Calculated properties

We ran PET-OMat-S (machine-learned potential) on Co₃MnLi₄O₈ (R-3m, #166) (-3% biaxial strain in (0001), no Poisson relaxation) and found that its elastic strain energy is 18.85 meV per atom and its mean in-plane stress (negative in compression) is -12.77 GPa. When ordered Ga₀.₅Al₀.₅N (Pmc2₁, #26) is calculated with HSEsol, the computed band-gap energy is 4.1 eV.